compound; symmetry; method; result
Ta2Co2GaSb; I-42d; r²SCAN+rVV10; "mass density 11.51 g/cm³; signed distance to the hull of all other phases (positive above) 3 meV/atom; E_coh 5.76 eV atom⁻¹"
GeMo31O47N; P1; r²SCAN+U; "mass density 6.59 g/cm³; signed distance to the hull of all other phases (positive above) 36 meV/atom"
CaGd2Mg2Si3O12; I41/acd; r²SCAN; "mass density 5.06 g/cm³; signed distance to the hull of all other phases (positive above) -10 meV/atom; E_coh 6.43 eV atom⁻¹"
K2Ag8MnAl5F28; P2/m; r²SCAN+rVV10; "mass density 4.96 g/cm³; signed distance to the hull of all other phases (positive above) 16 meV/atom; E_coh 4.46 eV atom⁻¹"
PbZn(BO3)2; P2/c; r²SCAN+rVV10; "mass density 6.41 g/cm³; signed distance to the hull of all other phases (positive above) 24 meV/atom; E_coh 5.42 eV atom⁻¹"
pyrochlore Y2Mn2O7; -; r²SCAN; "mass density 5.47 g/cm³; signed distance to the hull of all other phases (positive above) -76 meV/atom; E_coh 6.09 eV atom⁻¹"
Cs4SnGeSi2; C2/c; r²SCAN+rVV10; "mass density 4.15 g/cm³; signed distance to the hull of all other phases (positive above) 31 meV/atom; E_coh 2.80 eV atom⁻¹"
Hf5Ge2Si3O20; I-4; r²SCAN; "mass density 7.18 g/cm³; signed distance to the hull of all other phases (positive above) 14 meV/atom; E_coh 6.87 eV atom⁻¹"